Calculated properties

| Crystal | Symmetry | Case | Theory | Remark | Result |
|---|---|---|---|---|---|
| Ru2PdIrSi2 | P-6m2, #187 | with the lattice vectors of Ru2PdNiSi2 | SCAN | - | density of states within about 0.2 eV of the Fermi energy 0.704 states/eV per atom |
| Fe5Ni | Cmmm, #65 | uniaxial [100] strain of +1% | PBE | - | density of states within about 0.2 eV of the Fermi energy 1.039 states/eV per atom; electron spin polarization in an energy window around E_F 13.51 %; largest local magnetic moment (spin contribution) 2.353 μB |
| TiBiFe2O6 | R3, #146 | - | r2SCAN | - | density of states within about 0.2 eV of the Fermi energy 0.702 states/eV per atom; largest local magnetic moment (spin contribution) 3.789 μB |
| InGa3P3Sb | Pmm2, #25 | uniaxial [100] strain of +2.4% | optB88-vdW | - | density of states within about 0.2 eV of the Fermi energy 0.012 states/eV per atom; strain-induced change in total energy 3.936 meV per atom; uniaxial stress (tension positive) 2.089 GPa |
| Co2ZrSi2 | I4/mmm | -0.75% uniaxial strain along [110] | WC | - | density of states within about 0.2 eV of the Fermi energy 0.491 states/eV per atom |
| LuYNi4Si4 | C2/m | - | PBEsol | - | density of states within about 0.2 eV of the Fermi energy 0.603 states/eV per atom |
| TaW | Cmmm | +1% uniaxial strain along [010] | PW91 | - | density of states within about 0.2 eV of the Fermi energy 0.746 states/eV per atom; average band velocity magnitude at E_F 6.403 10⁵ m/s |
| AgIn2Ge2 | I41/amd | - | WC | doubtful | density of states within about 0.2 eV of the Fermi energy 0.424 states/eV per atom |
| Li3Au | Fm-3m | - | PBE+D3(BJ) | - | density of states within about 0.2 eV of the Fermi energy 0.327 states/eV per atom; average band velocity magnitude at E_F 7.195 10⁵ m/s |
| Hf3Nb3C4 | P3m1, #156 | - | PBE | - | density of states within about 0.2 eV of the Fermi energy 0.489 states/eV per atom |
| Fe2Sb | P4/nmm | - | PBEsol | - | density of states within about 0.2 eV of the Fermi energy 0.819 states/eV per atom; electron spin polarization in an energy window around E_F -31.77 %; largest local magnetic moment (spin contribution) 2.500 μB |
| alpha-AuO2F6 | - | - | LDA | doubtful: the average over energy may be far from the value at the Fermi level itself, and can even change the other way | density of states within about 0.2 eV of the Fermi energy 0.942 states/eV per atom |
| InLiO | P4/mmm, #123 | +1.5% equibiaxial strain in (001) | PBE | - | density of states within about 0.2 eV of the Fermi energy 0.164 states/eV per atom; strain-induced change in total energy 2.544 meV per atom; mean in-plane stress (negative in compression) 1.873 GPa |
| ScPt3B | Pm-3m, #221 | - | PBEsol | doubtful: the average over energy may be far from the value at the Fermi level itself, and can even change the other way | density of states within about 0.2 eV of the Fermi energy 0.641 states/eV per atom |
| Si5C3Ge2 | I-4m2, #119 | - | r2SCAN | - | density of states within about 0.2 eV of the Fermi energy 0.192 states/eV per atom |
| Cu2Zn3O5 | Imm2 | - | AM05 | - | density of states within about 0.2 eV of the Fermi energy 0.654 states/eV per atom; largest local magnetic moment (spin contribution) 0.000 μB |